Computed values

DFT (PBEsol) predicts that Ir2CoPt (P4mm, No. 99) has a stiffness matrix element C12 of 143.2 GPa, a stiffness matrix element C13 of 214.2 GPa, a stiffness matrix element C33 of 447.1 GPa, a stiffness matrix element C44 of 195.3 GPa, a max. atomic spin moment m_s of 1.457 μ_B and a Poisson's ratio (Voigt–Reuss–Hill average) of 0.263.

DFT (PBEsol) predicts that NbRhCoGa (F-43m, No. 216) has a stiffness matrix element C12 of 200.6 GPa, a stiffness matrix element C44 of 104.8 GPa, a max. atomic spin moment m_s of 1.374 μ_B and a Poisson's ratio (Voigt–Reuss–Hill average) of 0.379.

DFT (PBEsol) predicts that VMnFeGa (F-43m) has a stiffness matrix element C12 of 176.3 GPa, a stiffness matrix element C44 of 143.8 GPa, a max. atomic spin moment m_s of 0.806 μ_B, a Poisson's ratio (Voigt–Reuss–Hill average) of 0.285, a longitudinal wave velocity of the polycrystalline aggregate of 6.848 km/s and a transverse sound velocity v_t of the polycrystalline aggregate of 3.757 km/s.

DFT (PBEsol) gives CoPt (I41/amd, No. 141) a stiffness matrix element C12 of 222.1 GPa, a stiffness matrix element C13 of 204.4 GPa, a stiffness matrix element C33 of 377.7 GPa, a stiffness matrix element C44 of 143.2 GPa, a max. atomic spin moment m_s of 1.815 μ_B and a Poisson's ratio (Voigt–Reuss–Hill average) of 0.322. In experiments on CoPt (CuAuI type, P4/mmm), the ordered moment is 1.6 μB (for Co, atomically ordered).